DFT results

We ran r2SCAN+rVV10 on a cluster of 3 manganese atoms on an octahedrally coordinated (1T) SnS$_{2}$ monolayer (lowest form found, including any reaction with the surface) (remark: it reacts with the surface, and a lower structure may well be missing) and found that its shortest Mn-Mn distance within the cluster is 2.58 Å, its shortest distance to a surface S atom is 2.25 Å, its net Bader charge on the cluster is 2.98 e, its net Hirshfeld spin moment on the cluster is 4.5 μB and its adhesion energy against the free cluster frozen in this shape (positive if bound) is 9.42 eV.

We ran r2SCAN+rVV10 on a 2-atom manganese nucleus on the clean NiAl(110) surface (lowest flat-lying form) and found that its shortest Mn-Mn distance within the cluster is 3.08 Å, its shortest distance to a surface Ni atom is 2.39 Å, its net Bader charge on the cluster is 0.80 e, its net Hirshfeld spin moment on the cluster is 9.4 μB and its adhesion energy against the free cluster frozen in this shape (positive if bound) is 5.56 eV.

When a 6-atom manganese nucleus on the clean InP(110) surface (lowest heaped or upright form) is calculated with r2SCAN+rVV10, the shortest Mn-Mn distance within the cluster is 2.59 Å, the shortest distance to a surface P atom is 2.39 Å, the net Bader charge on the cluster is 3.00 e, the net Hirshfeld spin moment on the cluster is 0.2 μB and the adhesion energy against the free cluster frozen in this shape (positive if bound) is 10.95 eV.